Simulation summary

formula; space group; case; functional; remark; principal ²⁷Al hyperfine value (smallest in size) [MHz]; principal ²⁷Al hyperfine value (middle in size) [MHz]; principal ²⁷Al hyperfine value (largest in size) [MHz]
w-AlN; -; B-on-Al substitution next to a Ga-on-Al substitution, charge +1, spin 1/2, about C1 symmetry, nucleus: Al with 4 N at 1.86 to 1.88 Å, 1.88 Å from the atom with the most spin, the higher in isotropic coupling's size of 2 such; HSE06; the isotropic part lacks core polarization; -25.7; -29.1; -29.8
alpha-Al2O3; R-3c, no. 167; Y-on-Al substitution next to an O interstitial, charge +1, spin 1/2, about C1 symmetry, nucleus: Al with 6 O at 1.79 to 2.09 Å, 2.71 Å from the atom with the most spin; HSE06; the isotropic part lacks core polarization; -0.45; -0.70; 3.49